First-principles data

[binary-encounter-Bethe (BEB) theory on G0W0 levels//ωB97X-D3(BJ)] gaseous (SiF3)2O, name: hexafluorodisiloxane (remark: this method missed its lab check): peak total electron-impact ionization cross section = 11.9 Å²
[binary-encounter-Bethe (BEB) theory on G0W0 levels//ωB97X-D3(BJ)] gaseous SrO, name: strontium monoxide (remark: this method missed its lab check): peak total electron-impact ionization cross section = 10.2 Å²
[binary-encounter-Bethe (BEB) theory on Hartree-Fock orbitals with an ωB97M-V threshold] gaseous PdF(hfac), name: fluoro(hexafluoroacetylacetonato)palladium (remark: not checked against measurements): peak total electron-impact ionization cross section = 19.6 Å², electron energy at the peak of the ionization cross section = 114 eV
[binary-encounter-Bethe (BEB) theory on Hartree-Fock orbitals with an ωB97M-V threshold] gaseous In(dmp), name: (3-dimethylaminopropyl)indium (remark: this method missed its lab check): peak total electron-impact ionization cross section = 20.0 Å²
[binary-encounter-Bethe (BEB) theory on G0W0 levels//ωB97X-D3(BJ)] gaseous AsH(SiH3), name: hydrido(silyl)arsenic (remark: this method missed its lab check): peak total electron-impact ionization cross section = 9.60 Å²
[binary-encounter-Bethe (BEB) theory on Hartree-Fock orbitals with an ωB97M-V threshold] gaseous As(NEt2)2(OH), name: bis(diethylamino)(hydroxy)arsine (remark: this method missed its lab check): peak total electron-impact ionization cross section = 30.3 Å²
[binary-encounter-Bethe (BEB) theory on Hartree-Fock orbitals with an ωB97M-V threshold] gaseous GeH3(NHtBu), name: (tert-butylamino)germane (remark: this method missed its lab check): peak total electron-impact ionization cross section = 17.2 Å²
[binary-encounter-Bethe (BEB) theory on Hartree-Fock orbitals with an ωB97M-V threshold] gaseous AlBr3(SMe2), name: tribromo(dimethyl sulfide)aluminium (remark: this method missed its lab check): peak total electron-impact ionization cross section = 23.0 Å²
[binary-encounter-Bethe (BEB) theory on Hartree-Fock orbitals with an ωB97M-V threshold] gaseous LaH(OEt)2, name: diethoxohydridolanthanum (remark: not checked against measurements): peak total electron-impact ionization cross section = 19.8 Å², electron energy at the peak of the ionization cross section = 76 eV
[binary-encounter-Bethe (BEB) theory on G0W0 levels//ωB97X-D3(BJ)] gaseous HfBr(NMe2), name: bromo(dimethylamido)hafnium (remark: not checked against measurements; the spin-orbit correction may lower a closed shell slightly too much): peak total electron-impact ionization cross section = 18.7 Å², electron energy at the peak of the ionization cross section = 62 eV
[binary-encounter-Bethe (BEB) theory on Hartree-Fock orbitals with an ωB97M-V threshold] gaseous In(allyl)Me, name: (allyl)(methyl)indium (remark: this method missed its lab check): peak total electron-impact ionization cross section = 15.1 Å²
[binary-encounter-Bethe (BEB) theory on Hartree-Fock orbitals with an ωB97M-V threshold] gaseous CoCp(NMe3), name: (cyclopentadienyl)(trimethylamine)cobalt (remark: not checked against measurements): peak total electron-impact ionization cross section = 25.2 Å², electron energy at the peak of the ionization cross section = 82 eV
[binary-encounter-Bethe (BEB) theory on Hartree-Fock orbitals with an ωB97M-V threshold] gaseous GaCl2I, name: dichloroiodogallium (remark: this method missed its lab check): peak total electron-impact ionization cross section = 13.3 Å²
[binary-encounter-Bethe (BEB) theory on G0W0 levels//ωB97X-D3(BJ)] gaseous MoCp2H, name: bis(cyclopentadienyl)hydridomolybdenum (remark: not checked against measurements): peak total electron-impact ionization cross section = 32.4 Å², electron energy at the peak of the ionization cross section = 68 eV
[binary-encounter-Bethe (BEB) theory on G0W0 levels//ωB97X-D3(BJ)] gaseous MoCl(NCMe), name: (acetonitrile)chloromolybdenum (remark: not checked against measurements; a ground state's spin is unsure): peak total electron-impact ionization cross section = 18.0 Å², electron energy at the peak of the ionization cross section = 66 eV
[binary-encounter-Bethe (BEB) theory on Hartree-Fock orbitals with an ωB97M-V threshold] gaseous AlMePh, name: methyl(phenyl)aluminium (remark: this method missed its lab check): peak total electron-impact ionization cross section = 19.0 Å²
[binary-encounter-Bethe (BEB) theory on G0W0 levels//ωB97X-D3(BJ)] gaseous SrI, name: strontium monoiodide (remark: this method missed its lab check): peak total electron-impact ionization cross section = 12.3 Å²
[binary-encounter-Bethe (BEB) theory on G0W0 levels//ωB97X-D3(BJ)] gaseous ZrI3, name: zirconium triiodide (remark: not checked against measurements): peak total electron-impact ionization cross section = 21.5 Å², electron energy at the peak of the ionization cross section = 54 eV
[binary-encounter-Bethe (BEB) theory on G0W0 levels//ωB97X-D3(BJ)] gaseous Cr(CO)4(OH2), name: aquatetracarbonylchromium (remark: not checked against measurements): peak total electron-impact ionization cross section = 19.9 Å², electron energy at the peak of the ionization cross section = 92 eV
[binary-encounter-Bethe (BEB) theory on G0W0 levels//ωB97X-D3(BJ)] gaseous PF2Cl, name: chlorodifluorophosphine (remark: this method missed its lab check): peak total electron-impact ionization cross section = 8.15 Å²
[binary-encounter-Bethe (BEB) theory on G0W0 levels//ωB97X-D3(BJ)] gaseous Ir(NMe2)2, name: bis(dimethylamido)iridium (remark: not checked against measurements): peak total electron-impact ionization cross section = 26.1 Å², electron energy at the peak of the ionization cross section = 70 eV
[binary-encounter-Bethe (BEB) theory on G0W0 levels//ωB97X-D3(BJ)] gaseous RuH(CO)2, name: dicarbonylhydridoruthenium (remark: not checked against measurements): peak total electron-impact ionization cross section = 13.5 Å², electron energy at the peak of the ionization cross section = 80 eV
[binary-encounter-Bethe (BEB) theory on G0W0 levels//ωB97X-D3(BJ)] gaseous Fe(C2H4)(CO)3, name: tricarbonyl(ethylene)iron (remark: not checked against measurements; a ground state's spin is unsure): peak total electron-impact ionization cross section = 19.0 Å², electron energy at the peak of the ionization cross section = 90 eV
[binary-encounter-Bethe (BEB) theory on G0W0 levels//ωB97X-D3(BJ)] gaseous GaH(OH), name: hydrido(hydroxo)gallium (remark: this method missed its lab check): peak total electron-impact ionization cross section = 5.83 Å²